Computed values

According to r2SCAN+rVV10, K2Y2USe6 (C2/m) has a hole effective mass along the b axis of 9.0 m_e and an a-axis hole mass mh,a of 11 m_e.
According to r2SCAN+U+rVV10, monoclinic Bi₂FeF₈ (C2/m, #12) has a hole effective mass along [001] of 18 m_e and a hole effective mass along the b axis of 24 m_e.
At the r2SCAN+U level, monoclinic Sr₂LuWO₆ (C2/m, #12) shows a hole eff. mass (2° from c) of 3.5 m_e, a hole effective mass along the b axis of 3.7 m_e and a hole effective mass at 2° from the normal to the bc plane of 43 m_e.
At the r2SCAN+rVV10 level, monoclinic AgSnSbSe₃ (P2₁/m, #11) shows a hole effective mass along the b axis of 0.37 m_e, an effective mass of holes at an angle of 11° to [10−1] of 0.41 m_e and an effective mass of holes at an angle of 6° to [101] of 0.69 m_e.
According to r2SCAN+rVV10, triclinic C₁₁H₁₀N₄O₃S₂ (P-1, #2) has a hole mass 16° off the a-axis of 5.2 m_e and an effective mass of holes at an angle of 21° to [110] of 18 m_e.
According to DFT (r2SCAN), orthorhombic NaAl(CO₃)(OH)₂ (Imma, #74) has a hole effective mass along [001] of 4.9 m_e, an a-axis hole mass mh,a of 7.2 m_e and a hole effective mass along the b axis of 21 m_e.
At the DFT (r2SCAN) level, BaPbOsO6 (P312) shows a basal-plane hole effective mass of 1.1 m_e and a hole effective mass along [001] of 15 m_e.
At the r2SCAN+rVV10 level, monoclinic C₆H₂N₆O₂ (P2₁/c, #14) shows an effective mass of holes at an angle of 24° to [101] of 3.1 m_e, a hole effective mass along the b axis of 17 m_e and an effective mass of holes at an angle of 4° to [10−1] of 28 m_e.
At the r2SCAN+rVV10 level, Cs3Re2OCl10 (I4/mmm) shows a basal-plane hole effective mass of 12 m_e and a hole effective mass along [001] of 2.0 m_e.
At the r2SCAN+rVV10 level, triclinic C₁₆H₂₂N₂O₄S (P1, #1) shows a hole mass 7° off the a-axis of 0.81 m_e and an effective hole mass at 9 degrees from the direction perpendicular to the a–c plane of 5.5 m_e.
According to DFT (r2SCAN), monoclinic Hf₂CoIrBi₂ (Pm, #6) has a hole effective mass along the b axis of 0.39 m_e, a hole effective mass at 5° from the normal to the bc plane of 0.56 m_e and a hole eff. mass (5° from c) of 2.2 m_e.
According to r2SCAN+rVV10, LiPdPaS3 (Cmcm) has an a-axis hole mass mh,a of 0.73 m_e, a hole effective mass along [001] of 3.2 m_e and a hole effective mass along the b axis of 25 m_e.